Computed values

| crystal | space group | method | magnetization M [μB per atom] |
|---|---|---|---|
| LiCu2Al | Fm-3m | DFT-PBE | 0.0 |
| Bi1 Cd1 Na3 O5 | P-1 | DFT (r2SCAN) | 0.0 |
| Cs2LiVO4 | F-43m | DFT (r2SCAN) | 0.0 |
| C3 Hf2 Nb3 Te4 | P3m1 | DFT-PBE | 0.0 |